DFT results

At the rev-vdW-DF2 level, the surface step RuF* + H* → Ru* + HF* on RuAl(110) terminated by both Al and Ru (remark: the saddle is only one stage's, and another may be higher; DFT didn't follow the whole path) shows a r(Ru···F) of the scissile bond in the transition structure of 2.14 Å, a F-H bond length in the transition state (forming bond) of 1.30 Å, an absolute value of the transition-state imaginary frequency, frozen slab of 1079 cm^-1, a net Bader charge of the adsorbate at the transition state of -0.78 e and a ZPE correction to the forward barrier of -0.08 eV.